DFT (r2SCAN) predicts that LaNiAs<sub>2</sub> (I-4m2, no. 119) has an average net Bader charge per La atom of 1.59 e, an average net Bader charge per Ni atom of -0.16 e and an average net Bader charge per As atom of -0.71 e.
DFT (r2SCAN) predicts that La<sub>5</sub>Ir<sub>2</sub>Sn<sub>2</sub> (Cmce, no. 64) has a La 5d contribution to N(E<sub>F</sub>) in states per eV per La atom of 0.80, a La 4f contribution to N(E<sub>F</sub>) in states per eV per La atom of 0.079, an Ir 5d contribution to N(E<sub>F</sub>) in states per eV per Ir atom of 0.24, a Sn 5s contribution to N(E<sub>F</sub>) in states per eV per Sn atom of 0.027 and a Sn 5p contribution to N(E<sub>F</sub>) in states per eV per Sn atom of 0.48.